r2SCAN+rVV10 run on TlAmS2 (R-3m) finished: 6s orbital population per Tl atom (occupied states) = 1.9, centroid of the occupied Tl 6s PDOS (EF = 0) = -4.60 eV, 6p orbital population per Tl atom (occupied states) = 0.9, 6d orbital population per Am atom (occupied states) = 2.0, 5f orbital population per Am atom (occupied states) = 6.4, centroid of the occupied Am 5f PDOS (EF = 0) = -0.86 eV
r2SCAN run on Mg4Pt5Sb4 (R3m) finished: crystal density = 10.1 g/cm³